Simulation summary

transition state 2 of the aqueous-phase AlCl2(H2O)-PH2 + HCl reaction (Al–P scission, cluster model of AlP), 3 further explicit waters, etchant at 1 mol/L, its parts already together, a path on which the metal first binds the new group; at this point: Al-Cl forms | ωB97M-V/SMD//B3LYP-D4 | WBI(Al–P_leaving): 0.53 | charge of the central Al in Knizia's intrinsic atomic orbital scheme: 1.03 e | IAO atomic charge on the departing P atom: 0.25 e | Al-Cl WBO (bond being formed): 0.17